Q: What does SevenNet-l3i5 (machine-learned potential) give for Ir6Al5Si (Cmmm)?
A: The lowest zone-centre optic mode frequency (negative when imaginary) is 34.41 cm⁻¹.

Task: estimate the MACE-MPA-0 (machine-learned potential) result for TiFe$_{2}$B$_{4}$ (Immm).
Answer: lowest zone-centre optic mode frequency (negative when imaginary) 195.5 cm⁻¹